compound & space group & theory & remark & formation energy [eV/atom] \\
\hline
trigonal NbSiC$_{2}$ & P3m1 & GGA-PBE & doubtful: it includes the strain energy of another functional's geometry & 0.1 \\